harmonic transition-state theory on optB88-vdW//rev-vdW-DF2 run on H2* dissociation to 2 H* on RhAl(110) (Al/Rh termination, 4.9 I/nm² precoverage), 1.01 nm² cell (remark: the same calculation in rev-vdW-DF2 missed its lab check on clean surfaces' barriers) finished: base-10 logarithm of the forward reaction rate constant in s⁻¹ at 200 °C = 12.9, base-10 logarithm of the forward reaction rate constant in s⁻¹ at 300 °C = 12.9, base-10 logarithm of the forward reaction rate constant in s⁻¹ at 400 °C = 13.0, common logarithm of the rate constant of the back reaction in s⁻¹ per site, at 300 °C and unit coverages = 9.1, log10 of the reactive sticking probability at 300 °C, assuming no blocking by the layer = -1.5
r2SCAN with semicore states run on amorphous In-Ga-Zn oxide (In:Ga:Zn = 5:1:3), O atom (bonded to 1 In and 3 Zn at 1.90 to 2.64 Å), defect-free, quenched sample 6 (remark: such values missed their lab check; a learned potential made the glass) finished: NQCC C_Q for ¹⁷O = 5.45 MHz